Relaxed structures from a DFT study of the reaction SiH2I2* → SiH2I* + I* on Si-terminated CoSi2(111) precovered with 3.4 acac per nm²

They can include metastable forms and reference structures, such as a clean host or a free molecule. Learned potentials proposed many of the starting structures, and made any amorphous part.

A slab (C25Co48H35O10Si96), relaxed in rev-vdW-DF2 with the first 72 atoms held:
214
Lattice="13.1029 0 0 -6.5515 11.3475 0 0 0 32.5" pbc="T T F"
Si 4.368 0 6
Si 10.919 0 6
Si 1.092 1.891 6
Si 7.643 1.891 6
Si -2.184 3.783 6
Si 4.368 3.783 6
Si 1.092 5.674 6
Si 7.643 5.674 6
Si -2.184 7.565 6
Si 4.368 7.565 6
Si -5.46 9.456 6
Si 1.092 9.456 6
Co 2.184 0 6.772
Co 8.735 0 6.772
Co -1.092 1.891 6.772
Co 5.46 1.891 6.772
Co 2.184 3.783 6.772
Co 8.735 3.783 6.772
Co -1.092 5.674 6.772
Co 5.459 5.674 6.772
Co -4.368 7.565 6.772
Co 2.184 7.565 6.772
Co -1.092 9.456 6.772
Co 5.459 9.456 6.772
Si 0 0 7.544
Si 6.551 0 7.544
Si 3.276 1.891 7.544
Si 9.827 1.891 7.544
Si 0 3.783 7.544
Si 6.551 3.783 7.544
Si -3.276 5.674 7.544
Si 3.276 5.674 7.544
Si 0 7.565 7.544
Si 6.551 7.565 7.544
Si -3.276 9.456 7.544
Si 3.276 9.456 7.544
Si 2.184 0 9.088
Si 8.735 0 9.088
Si -1.092 1.891 9.088
Si 5.46 1.891 9.088
Si 2.184 3.783 9.088
Si 8.735 3.783 9.088
Si -1.092 5.674 9.088
Si 5.459 5.674 9.088
Si -4.368 7.565 9.088
Si 2.184 7.565 9.088
Si -1.092 9.456 9.088
Si 5.459 9.456 9.088
Co 0 0 9.861
Co 6.551 0 9.861
Co 3.276 1.891 9.861
Co 9.827 1.891 9.861
Co 0 3.783 9.861
Co 6.551 3.783 9.861
Co -3.276 5.674 9.861
Co 3.276 5.674 9.861
Co 0 7.565 9.861
Co 6.551 7.565 9.861
Co -3.276 9.456 9.861
Co 3.276 9.456 9.861
Si 4.368 0 10.633
Si 10.919 0 10.633
Si 1.092 1.891 10.633
Si 7.643 1.891 10.633
Si -2.184 3.783 10.633
Si 4.368 3.783 10.633
Si 1.092 5.674 10.633
Si 7.643 5.674 10.633
Si -2.184 7.565 10.633
Si 4.368 7.565 10.633
Si -5.46 9.456 10.633
Si 1.092 9.456 10.633
Si -0.002 0.01 12.172
Si 3.282 1.866 12.184
Si 9.822 1.899 12.174
Si 0.002 3.775 12.18
Si 6.546 3.789 12.174
Si -3.264 5.68 12.178
Si 3.289 5.676 12.168
Si -0.009 7.56 12.181
Si 6.559 7.554 12.169
Si -3.262 9.438 12.177
Si 3.254 9.478 12.184
Si -0.011 11.343 12.184
Co 7.634 1.893 12.922
Co 4.354 3.776 12.947
Co 1.116 5.659 12.939
Co 4.375 7.586 12.906
Co 7.647 9.445 12.915
Co 10.921 0.022 12.952
Co 1.09 1.9 12.96
Co -2.177 3.774 12.955
Co 7.657 5.674 12.967
Co -2.174 7.574 13.032
Co 1.052 9.454 12.963
Co -2.169 11.31 12.974
Si -1.071 5.66 13.625
Si 5.455 5.685 13.638
Si 2.189 7.568 13.637
Si -4.362 11.336 13.649
Si 8.726 0.009 13.656
Si -1.092 1.898 13.745
Si 5.449 1.888 13.672
Si 2.186 3.771 13.735
Si 8.733 3.774 13.661
Si -4.365 7.56 13.686
Si 5.471 9.478 13.667
Si -1.099 9.449 13.848
Si 7.587 1.917 15.236
Si 1.143 5.724 15.24
Si 4.426 7.681 15.2
Si 7.641 9.395 15.198
Si 10.901 0.041 15.272
Si 1.103 1.908 15.264
Si 4.362 3.803 15.253
Si 10.905 3.756 15.274
Si 7.628 5.667 15.332
Si 1.018 9.453 15.296
Si -2.239 11.289 15.313
Si -2.187 7.622 15.4
Co 5.387 1.874 15.949
Co 8.708 3.754 15.937
Co -1.069 5.701 15.87
Co 5.442 5.72 15.896
Co 2.233 7.619 15.909
Co -4.474 11.329 15.922
Co 2.128 11.341 15.912
Co 8.716 7.546 15.971
Co 5.495 9.575 15.981
Co -1.083 1.93 16.069
Co 2.2 3.774 16.06
Co -1.124 9.446 16.355
Si -0.004 3.871 16.508
Si 6.561 0.066 16.595
Si 3.338 5.815 16.57
Si 3.299 9.495 16.628
Si 3.219 1.816 16.737
Si 9.802 1.835 16.662
Si 6.438 3.802 16.714
Si -3.213 5.607 16.668
Si 6.444 7.632 16.738
Si 0.096 7.541 16.753
Si -3.396 9.519 16.766
Si -6.298 10.947 17.174
O 2.922 4.717 17.903
O -0.427 1.107 17.95
H 8.532 7.159 18.044
H 8.412 3.227 18.118
O 9.889 1.383 18.416
O 0.337 7.139 18.401
O -3.185 9.618 18.427
O 3.111 1.849 18.479
O 6.085 3.701 18.531
O -2.999 5.349 18.462
O 6.169 7.47 18.538
C -1.715 9.45 18.455
H 5.081 0.266 18.746
O 7.169 10.182 18.742
H -1.636 3.233 18.898
C 8.094 2.68 19.025
C 8.289 6.663 19.006
C -0.556 1.39 19.233
C 2.861 4.823 19.215
C -1.175 10.665 19.22
C 8.941 1.623 19.302
H -0.078 10.613 19.287
C 6.805 3.035 19.406
C 9.279 5.763 19.394
H 3.951 6.633 19.354
H 2.204 6.842 19.38
C 6.973 6.846 19.375
C -0.568 7.341 19.398
C -1.513 8.289 19.369
C -0.917 2.786 19.596
H -0.001 3.401 19.56
C 2.868 2.332 19.666
C 3.017 6.2 19.755
C 6.911 10.579 19.947
C 2.739 3.687 20.012
H 2.092 10.975 19.95
C -0.26 0.456 20.218
H -0.372 5.366 20.218
H -2.195 8.322 20.231
H 2.703 0.306 20.332
H 5.711 5.426 20.336
H -1.584 10.653 20.252
C 8.87 0.614 20.396
H -1.312 2.819 20.622
C 6.318 6.303 20.606
C -0.37 6.413 20.556
H 5.903 1.601 20.706
C 6.146 2.678 20.699
H -4.882 9.083 20.706
C 2.855 1.303 20.762
H 5.211 3.239 20.816
H -2.62 4.746 20.831
C 9.488 5.198 20.765
H 9.861 0.517 20.869
H 3.045 6.21 20.853
H 8.748 4.408 20.971
H 0.605 6.598 21.034
H 5.631 7.051 21.025
C 7.359 9.673 21.048
H 2.615 3.879 21.08
H 8.12 0.856 21.156
H -0.393 0.752 21.258
H 3.824 1.291 21.291
H -1.15 6.562 21.312
H 6.547 8.98 21.318
H 7.048 6.016 21.371
H 2.077 1.523 21.507
H 9.387 5.979 21.533
H 6.811 2.871 21.554
H -5.484 10.247 21.948
